DFT results

formula	space group	system	method	remark	lowest principal value of the saddle's elastic dipole less the ground state's orientation average (positive if it expands the crystal) [eV]	middle principal value of the saddle's elastic dipole less the ground state's orientation average (positive if it expands the crystal) [eV]	highest principal value of the saddle's elastic dipole less the ground state's orientation average (positive if it expands the crystal) [eV]
diamond cubic Si	No. 227	migration of the Hf interstitial, path: the lowest for long-range travel, charge +1	DFT-r2SCAN	a change of spin could lower the barrier; this method missed its lab check	-2.5	9.8	9.8
Rh	No. 225	vacancy-assisted diffusion of substitutional Si on Rh sites, path: the lowest for long-range travel	DFT-r2SCAN	the same calculation in PBEsol missed its lab check	0.1	3.2	10.7